Calculated properties

Task: estimate the GFN1-xTB (tight binding) result for GeSi7 (P-43m) (+1.2% uniaxial strain along [111]).
Answer: E(ε) − E(0) 1.336 meV per atom and tension-positive uniaxial stress 1.597 GPa

Q: What does GGA-PBEsol give for Ba3TiSe5 (#140) (lattice fixed to that of Ba3SiSe5) (remark: without LO-TO splitting)?
A: The maximum zone-center phonon frequency (no LO-TO splitting) is 375 cm-1.

Task: estimate the r²SCAN+D3(BJ) result for AsP (#164) (at 2 GPa).
Answer: volume strain ε_V -9.688 %

Q: What does GGA-PBEsol give for Y3Au2Ge (P4/mmm)?
A: The average DOS within approximately ±0.2 eV of the Fermi level is 0.718 states/eV per atom, the Drude ħω_p (rms average over x, y and z) is 4.129 eV, the intraband plasma frequency ω_p (E ∥ ab) is 4.400 eV, the ħω_p,c is 3.524 eV, the direction-averaged ρλ is 15.03 10⁻¹⁶ Ω m² and the basal-plane ρλ is 13.21 10⁻¹⁶ Ω m².